Computed values

Ga2SbTe2Se2 in Cm
functional: DFT (LDA)
remark: doubtful: it includes the strain energy of another functional's geometry
Ga2SbSe4–Ga2SbTe4 mixing energy (I4/m endmembers as reference): 11.17 meV atom⁻¹